transition-state theory on rev-vdW-DF2//r2SCAN+rVV10 run on a-SiO2 with an OH site density of 4.1 sites/nm², reaction O-H* + RuCpEt(CO)2 → O-Ru(C5H5)(CO)2* + C2H6 (RuCpEt(CO)2 = dicarbonyl(cyclopentadienyl)(ethyl)ruthenium) at a full inhibitor layer of (dimethylamino)trimethylsilane (bound by SiMe3(NMe2) + H* → SiC3H9* + C2H7N; 2.8 per nm²), 1.45 nm² cell, gas at 10 Pa (remark: not checked against measurements; from a constrained structure, not a true saddle; one patch of a glass that a learned potential made; the final products' energy is unknown; the slab has a lower form; with estimated vibrations) finished: log10 of the net rate per site in s⁻¹, ignoring competing reactions (150 °C) = -41.9, log10 of the net rate per site in s⁻¹, ignoring competing reactions (250 °C) = -34.1, log10 of the net rate per site in s⁻¹, ignoring competing reactions (350 °C) = -28.8
transition-state theory on ωB97M-V//r2SCAN+rVV10 run on a-Al2O3 with an OH site density of 7.2 sites/nm², reaction Hf(NEtMe)4 → HfC12H32N4(H)* (in which the surface's O-H bond parts, with what it took from the surface in brackets; Hf(NEtMe)4 = tetrakis(ethylmethylamido)hafnium), 2.22 nm² cell, gas at 10 Pa (remark: r2SCAN+rVV10 missed its lab check on sticking probabilities; includes a surface proton's move; no saddle was found; one patch of a glass that a learned potential made; the product can fall back, so it assumes a further step that takes 1 s; the slab has a lower form) finished: log10 of the net rate per site in s⁻¹, ignoring competing reactions (150 °C) = 4.1, log10 of the net rate per site in s⁻¹, ignoring competing reactions (250 °C) = 4.0, log10 of the net rate per site in s⁻¹, ignoring competing reactions (350 °C) = 1.8, log10 of the net rate per site in s⁻¹, ignoring competing reactions (450 °C) = -0.9
transition-state theory on optB88-vdW//r2SCAN+rVV10 run on bare Ru(0001), reaction HfCl4 → HfCl3* + Cl* at a full inhibitor layer of trichloro(propyl)silane (bound by Si(nPr)Cl3 → SiC3H7Cl* + 2 Cl*; 1.3 per nm²), 1.57 nm² cell, gas at 10 Pa (remark: not checked against measurements; a higher saddle may lie on the way; the inhibitors move aside, over an unknown barrier; the product can fall back, so it assumes a further step that takes 1 s; with estimated vibrations) finished: log10 of the net rate per site in s⁻¹, ignoring competing reactions (150 °C) = 3.9, log10 of the net rate per site in s⁻¹, ignoring competing reactions (250 °C) = 3.5, log10 of the net rate per site in s⁻¹, ignoring competing reactions (350 °C) = 3.1
transition-state theory on rev-vdW-DF2//r2SCAN+rVV10 run on bare Cu(111) slab, reaction Hf(NMe2)4 → C8H23HfN4* + H* (by C-H scission; Hf(NMe2)4 = tetrakis(dimethylamido)hafnium) at a full inhibitor layer of 2,2,6,6-tetramethyl-3,5-heptanedione (enol) (bound by Hthd → C11H19O2* + ½ H2; 1.3 per nm²), 1.48 nm² cell, gas at 10 Pa (remark: not checked against measurements; assumes that the H is carried off; the inhibitors move aside, over an unknown barrier; with estimated vibrations) finished: log10 of the net rate per site in s⁻¹, ignoring competing reactions (150 °C) = -9.3, log10 of the net rate per site in s⁻¹, ignoring competing reactions (250 °C) = -8.6, log10 of the net rate per site in s⁻¹, ignoring competing reactions (350 °C) = -8.1
transition-state theory on HSE06-D3(BJ)//r2SCAN+rVV10 run on amorphous Si3N4 with 4.3 NH2 and 4.3 NH per nm², carrying the product of N-H* + Ru(C6H6)(chd) → N-Ru(C6H6)(chd·H)*, reaction Ru(C6H6)(chd·H)* + H2 → Ru(chd·H)(H2)* + C6H6 (with the co-reactant's H-H bond parted), 1.16 nm² cell, gas at 10 Pa (remark: not checked against measurements; a lower path may exist; its edge-sharing tetrahedra may be unusually reactive; one patch of a glass that a learned potential made; the precursor's own reaction is doubtful; the slab has a lower form) finished: log10 of the net rate per site in s⁻¹, ignoring competing reactions (150 °C) = -1.8, log10 of the net rate per site in s⁻¹, ignoring competing reactions (250 °C) = -0.8, log10 of the net rate per site in s⁻¹, ignoring competing reactions (350 °C) = -0.2, log10 of the net rate per site in s⁻¹, ignoring competing reactions (450 °C) = 0.3
transition-state theory on HSE06-D3(BJ)//r2SCAN+rVV10 run on a-HfO2 with an OH site density of 6.7 sites/nm², reaction O-[C6H11]* + HfCp(NMe2)3 → O-Hf(C5H5)(NMe2)2* + [C6H11]NMe2 (HfCp(NMe2)3 = (cyclopentadienyl)tris(dimethylamido)hafnium) at a full inhibitor layer of 3-hexyne (bound by hexyne + H* → C6H11*; 2.5 per nm²), less one molecule per cell,, 1.19 nm² cell, gas at 10 Pa (remark: not checked against measurements; an unconfirmed saddle; one patch of a glass that a learned potential made; with estimated vibrations) finished: log10 of the net rate per site in s⁻¹, ignoring competing reactions (150 °C) = -12.4, log10 of the net rate per site in s⁻¹, ignoring competing reactions (250 °C) = -10.8, log10 of the net rate per site in s⁻¹, ignoring competing reactions (350 °C) = -9.6
transition-state theory on optB88-vdW//r2SCAN+rVV10 run on pristine TiN(100), reaction Mo(C6H6)2 → C12H11Mo* + H* (by C-H scission, on the surface's metal atoms) at a full inhibitor layer of aniline (bound by aniline → C6H6N* + ½ H2; 4.5 per nm²), 1.78 nm² cell, gas at 10 Pa (remark: not checked against measurements; a spectator ligand has slipped on or left its metal; a structure isn't fully relaxed; assumes that the H is carried off; other bonds change too; with estimated vibrations) finished: log10 of the net rate per site in s⁻¹, ignoring competing reactions (150 °C) = -41.3, log10 of the net rate per site in s⁻¹, ignoring competing reactions (250 °C) = -33.4, log10 of the net rate per site in s⁻¹, ignoring competing reactions (350 °C) = -28.0
transition-state theory on optB88-vdW//r2SCAN+rVV10 run on bare Mo(110), reaction Mo(NtBu)2(NMe2)2 → Mo(NtBu)(NMe2)2* + NtBu* (Mo(NtBu)2(NMe2)2 = bis(tert-butylimido)bis(dimethylamido)molybdenum) at a full inhibitor layer of acetylacetone (enol) (bound by Hacac → C5H7O2* + ½ H2; 3.3 per nm²), 1.54 nm² cell, gas at 10 Pa (remark: not checked against measurements; from a constrained structure, not a true saddle; its electronic state is in doubt; the final products' energy is unknown; the inhibitors move aside, over an unknown barrier; with estimated vibrations) finished: log10 of the net rate per site in s⁻¹, ignoring competing reactions (150 °C) = -72.4, log10 of the net rate per site in s⁻¹, ignoring competing reactions (250 °C) = -59.8, log10 of the net rate per site in s⁻¹, ignoring competing reactions (350 °C) = -51.2